DFT results

When the gas-phase dissociation SbCl2(NMe2) → SbCl(NMe2) + Cl is calculated with ωB97M-V//ωB97X-D3(BJ) (remark: not checked against measurements), the bond dissociation energy at 0 K is 3.50 eV.

When the splitting of a free SiFBr2I molecule into neutral SiFBr2 and I fragments is calculated with PBE0-D3(BJ)//ωB97X-D3(BJ) (remark: not checked against measurements), the bond dissociation energy at 0 K is 3.07 eV.

When the gas-phase dissociation SiH2(SMe2) → SiH(SMe2) + H is calculated with r2SCAN-D4//ωB97X-D3(BJ) (remark: not checked against measurements), the bond dissociation energy at 0 K is 3.09 eV.

When the gas-phase dissociation V(NMe2) → V + NMe2 is calculated with r2SCAN-D4//ωB97X-D3(BJ) (remark: not checked against measurements; a ground state's spin is unsure), the bond dissociation energy at 0 K is 3.49 eV.

When the splitting of a free ReS3 molecule into neutral ReS2 and S fragments is calculated with r2SCAN-D4//ωB97X-D3(BJ) (remark: not checked against measurements), the bond dissociation energy at 0 K is 5.15 eV.

We ran r2SCAN-D4//ωB97X-D3(BJ) on the gas-phase atomization of LaO to La + O (remark: not checked against measurements; includes a large, rough spin-orbit shift; an atom's spin-orbit lowering may be too small) and found that its bond dissociation energy at 0 K is 7.77 eV.

When the gas-phase dissociation AlMe2(NMe2) → AlMe2 + NMe2 is calculated with CCSD(T)//ωB97X-D3(BJ) (remark: not checked against measurements), the bond dissociation energy at 0 K is 4.15 eV.

When the gas-phase dissociation CF2=CH → CF2 + CH (parent molecule: 2,2-difluorovinyl radical) is calculated with B2GP-PLYP-D3(BJ)//ωB97X-D3(BJ) (remark: not checked against measurements), the bond dissociation energy at 0 K is 4.94 eV.

We ran ωB97M-V//ωB97X-D3(BJ) on the gas-phase dissociation IrCp2 → IrCp + Cp (remark: not checked against measurements) and found that its bond dissociation energy at 0 K is 4.57 eV.

When the gas-phase dissociation HfCpH3 → HfCpH2 + H is calculated with r2SCAN-D4//ωB97X-D3(BJ) (remark: not checked against measurements), the bond dissociation energy at 0 K is 3.25 eV.

We ran CCSD(T)//ωB97X-D3(BJ) on the gas-phase dissociation BHMeCl → BHCl + CH3 (remark: not checked against measurements) and found that its bond dissociation energy at 0 K is 4.47 eV.

When vapor-phase C2F5I splitting into neutral CF2I and CF3 fragments (parent molecule: pentafluoroiodoethane) is calculated with CCSD(T)//ωB97X-D3(BJ) (remark: not checked against measurements), the bond dissociation energy at 0 K is 3.91 eV.

We ran B2GP-PLYP-D3(BJ)//ωB97X-D3(BJ) on the gas-phase dissociation PH(OMe) → P(OMe) + H (remark: not checked against measurements) and found that its bond dissociation energy at 0 K is 3.03 eV.

When the gas-phase dissociation ZnEt2 → ZnEt + C2H5 is calculated with CCSD(T)//ωB97X-D3(BJ) (remark: not checked against measurements), the bond dissociation energy at 0 K is 2.92 eV.

When the gas-phase dissociation nPr → C2H4 + CH3 (parent molecule: propyl radical) is calculated with ωB97M-V//ωB97X-D3(BJ) (remark: not checked against measurements), the bond dissociation energy at 0 K is 1.02 eV.

When the gas-phase dissociation MoO2Cl2(OMe2) → MoO2Cl(OMe2) + Cl is calculated with r2SCAN-D4//ωB97X-D3(BJ) (remark: not checked against measurements), the bond dissociation energy at 0 K is 3.75 eV.

When the gas-phase dissociation SiMe3(NiPr2) → SiMe3 + NiPr2 is calculated with ωB97M-V//ωB97X-D3(BJ) (remark: not checked against measurements), the bond dissociation energy at 0 K is 4.03 eV.

We ran B2GP-PLYP-D3(BJ)//ωB97X-D3(BJ) on the gas-phase dissociation Ru(chd) → Ru + chd (chd: 1,3-cyclohexadiene) (remark: not checked against measurements; an atom's spin-orbit lowering may be too small) and found that its bond dissociation energy at 0 K is 2.62 eV.

We ran ωB97M-V//ωB97X-D3(BJ) on the splitting of a free FeBr(CO)3 molecule into neutral Fe(CO)3 and Br fragments (remark: not checked against measurements; a ground state's spin is unsure) and found that its bond dissociation energy at 0 K is 3.07 eV.

We ran ωB97M-V//ωB97X-D3(BJ) on the gas-phase atomization of BO to B + O (remark: not checked against measurements) and found that its bond dissociation energy at 0 K is 8.26 eV.

We ran PBE0-D3(BJ)//ωB97X-D3(BJ) on the gas-phase dissociation AlH2(NH3) → AlH2 + NH3 (remark: not checked against measurements) and found that its bond dissociation energy at 0 K is 1.01 eV.

We ran ωB97M-V//ωB97X-D3(BJ) on the splitting of a free ZrF3Cl molecule into neutral ZrF3 and Cl fragments (remark: not checked against measurements) and found that its bond dissociation energy at 0 K is 5.09 eV.

When the gas-phase dissociation B2Cl4 → BCl2BCl + Cl (parent molecule: diboron tetrachloride) is calculated with B2GP-PLYP-D3(BJ)//ωB97X-D3(BJ) (remark: not checked against measurements), the bond dissociation energy at 0 K is 4.69 eV.

We ran CCSD(T)//ωB97X-D3(BJ) on the gas-phase dissociation SnMe(OH) → SnMe + OH (remark: not checked against measurements) and found that its bond dissociation energy at 0 K is 3.98 eV.

When the gas-phase dissociation TeMe(NHMe) → TeMe + NHMe is calculated with r2SCAN-D4//ωB97X-D3(BJ) (remark: not checked against measurements), the bond dissociation energy at 0 K is 1.74 eV.

We ran CCSD(T)//ωB97X-D3(BJ) on the gas-phase dissociation IrMeF3 → IrF3 + CH3 (remark: not checked against measurements; a ground state's spin is unsure) and found that its bond dissociation energy at 0 K is 2.11 eV.

When the gas-phase dissociation ZrH2F2 → ZrHF2 + H is calculated with PBE0-D3(BJ)//ωB97X-D3(BJ) (remark: not checked against measurements), the bond dissociation energy at 0 K is 3.01 eV.

When the gas-phase dissociation GaMe2(nBu) → GaMe(nBu) + CH3 is calculated with r2SCAN-D4//ωB97X-D3(BJ) (remark: not checked against measurements), the bond dissociation energy at 0 K is 2.98 eV.

When the gas-phase dissociation i-Si4H10 → Si(SiH3)3 + H is calculated with CCSD(T)//ωB97X-D3(BJ) (remark: not checked against measurements), the bond dissociation energy at 0 K is 3.57 eV.

We ran B2GP-PLYP-D3(BJ)//ωB97X-D3(BJ) on the gas-phase dissociation Fe(CO)(NO)2 → Fe(NO)2 + CO (remark: not checked against measurements) and found that its bond dissociation energy at 0 K is 0.87 eV.

We ran r2SCAN-D4//ωB97X-D3(BJ) on the splitting of a free SeO2F2 molecule into neutral SeO2F and F fragments (remark: not checked against measurements) and found that its bond dissociation energy at 0 K is 3.24 eV.

We ran B2GP-PLYP-D3(BJ)//ωB97X-D3(BJ) on the splitting of a free BaH2 molecule into neutral BaH and H fragments (remark: not checked against measurements) and found that its bond dissociation energy at 0 K is 2.27 eV.